First-principles data

c-boron nitride, interstitial iron, charge state -1, 1 unpaired electron / DFT (r2SCAN) / distance from Fe to N (the nearest N) 1.71 Å / stretching force constant between Fe and N (the nearest N) 35.6 eV/Å² / distance from Fe to B (the 2 nearest B) 1.82 Å / stretching force constant between Fe and B (the 2 nearest B) 19.1 eV/Å² / distance from Fe to B (the 3rd nearest B) 1.84 Å / stretching force constant between Fe and B (the 3rd nearest B) 14.9 eV/Å²